Computed values

r²SCAN with spin–orbit coupling predicts that BaCo2Ga2 in Fddd has a magnetocrystalline anisotropy K of 0.32 MJ/m³ and a magnetocrystalline anisotropy energy of 0.10 meV per magnetic atom. r²SCAN+rVV10 predicts that Bi2AuK3 in C2/c has a V_zz(Au) of -48.8 ×10²¹ V/m², a η of the EFG at Au of 0.23, an Au quadrupolar coupling constant C_Q (absolute value) of 645 MHz and an Au NQR frequency ν_NQR (highest line) of 326 MHz. r²SCAN+rVV10 predicts that AlHgNaCl4 in P2_1/m has a Hg quadrupolar coupling constant C_Q (absolute value) of 19.9 MHz and a Hg NQR frequency ν_NQR (highest line) of 10.3 MHz. r²SCAN with HSE06 band edges gives W substituting for Sb (WSb) in Bi3SbO7 in P-1 (Wyckoff 1a (0, 0, 0), at the chemical potential limit that most favors the defect) a defect formation energy with E_F halfway between the VBM and CBM of -0.14 eV. r²SCAN predicts that ordered Sr0.5Ca0.5N2 in C2 has a phonon contribution to the entropy (T = 50 K) of 3.6 J/(mol K). r²SCAN gives the 193Ir Mössbauer spectrum of YCoIrB2 in I-4m2 a QS(Ir) of 3.68 mm/s, a V_zz(Ir) of 23.9 ×10²¹ V/m² and a η of the EFG at Ir of 0.00. r²SCAN+rVV10 predicts that InCdSbSe in R3m has a one-dimensional rms displacement of Cd atoms at 298 K of 0.149 Å, a one-dimensional rms displacement of In atoms at 298 K of 0.141 Å, a one-dimensional rms displacement of Sb atoms at 298 K of 0.133 Å and a one-dimensional rms displacement of Se atoms at 298 K of 0.128 Å. r²SCAN predicts that berthierite (FeSb2S4) has a one-dimensional rms displacement of Fe atoms at 298 K of 0.114 Å, a one-dimensional rms displacement of Sb atoms at 298 K of 0.109 Å and a one-dimensional rms displacement of S atoms at 298 K of 0.109 Å. r²SCAN predicts that KSn4(PO4)3 in R3c (at 300 K) has a lattice thermal conductivity along the a axis within a single 100 nm grain of 0.80 W/m-K, an intragranular κ_lat along the b axis (grain size 100 nm) of 0.80 W/m-K and a phonon thermal conductivity in the c direction inside one 100 nm grain of 0.87 W/m-K. r²SCAN gives Ni at an interstitial site (Ni_{i}) in La2O3 glass (site average, E_F = E_v, relative to fcc Ni metal) (remark: the same calculation in HSE06 failed its lab check; a learned potential made the glass) an E_form for charge state +4 of -3.20 eV, an E_form for charge state +3 of -3.12 eV, an E_form for charge state +2 of -2.50 eV, an E_form for charge state +1 of -0.76 eV and an E_form for charge state 0 of 1.62 eV. r²SCAN with spin–orbit coupling gives Rh2Ni2Fe3 in C2/m an orbital moment μ_L of Ni for spins parallel to [−0.42 0 1] of 0.056 Bohr magnetons, an orbital moment μ_L of Rh for spins parallel to [−0.42 0 1] of 0.056 Bohr magnetons, an orbital moment μ_L of Ni for spins parallel to [1 0 0.93] of 0.063 Bohr magnetons and an orbital moment μ_L of Rh for spins parallel to [1 0 0.93] of 0.057 Bohr magnetons. r²SCAN+rVV10 predicts that AuIrBa4I2 in P2/m has a V_zz(Ir) of -6.60 ×10²¹ V/m², a η of the EFG at Ir of 0.27, an Ir quadrupolar coupling constant C_Q (absolute value) of 130 MHz, an Ir NQR frequency ν_NQR (highest line) of 65.9 MHz, a V_zz(Au) of 12.0 ×10²¹ V/m² and a η of the EFG at Au of 0.78.